Calculated properties

[HSE06@PBE] CaCd2Sb2 (P-3m1), (10-11) surface, d_slab = 14.2 Å: conduction band minimum below the vacuum level = 3.57 eV
[DFT (PBEsol)] ordered Sn0.8Ge0.2Se0.2Te0.8 (R3m), (11-20) surface, d_slab = 8.7 Å: conduction band minimum below the vacuum level = 4.06 eV
[DFT-LDA] Si3CGe2 (I-4m2), (100) surface, 3.6 Å film: conduction band minimum below the vacuum level = 4.36 eV
[r2SCAN meta-GGA] Ga2AlPAs2 (Cm), (010) surface, d_slab = 5.9 Å: conduction band minimum below the vacuum level = 4.88 eV
[DFT (PBEsol)] cubic SrF2, (110) surface, d_slab = 4.1 Å: conduction band minimum below the vacuum level = 1.17 eV
[PBE+U] Mg2ZnCl6, Br substituting for Cl (next to 1 Mg and 2 Zn) in a sheet, 1-in-18 replacement: conduction band minimum below the vacuum level = 3.13 eV
[DFT (PBE)] LiI, film with its surfaces parallel to the (110) planes, ca. 11 Å thick, outermost iodine exchanged for hydrogen: conduction band minimum below the vacuum level = 1.36 eV
[HSE06@PBE] AsPTe3 (C2/m), sheet, 1 layer: conduction band minimum below the vacuum level = 3.95 eV